DFT results

formula & space group & theory & computed lowest direct bandgap [eV] \\
\hline
TiF4 & Fdd2 & DFT-PBEsol & 4.653 \\
CdZn$_{6}$S$_{7}$ & No. 160 & hybrid DFT (HSE06) & 2.843 \\